Computed values

The (001) surface of TiAl3-type Pd3In (I4/mmm) was studied in r2SCAN+rVV10, where its surface energy σ equals 1.91 J/m^2.

Within PBE, the (10-10) surface plane of Pd5Rb (P6/mmm) (alternate slab termination) is found to have a surface energy σ of 0.81 J/m^2.

Within PBE, the (0001) surface of Cs2Rh3Pb5 (R-3m) is found to have a surface energy σ of 0.03 J/m^2.

The (20-1) surface of PbGeS2 (P-1) was studied in r2SCAN+rVV10, where its surface energy σ equals 0.38 J/m^2.